Simulation summary

| crystal | symmetry | theory | K0 [GPa] |
|---|---|---|---|
| AsCLa3 | Pm-3m, #221 | PET-MAD-S 1.6 (machine-learned potential) | 68 |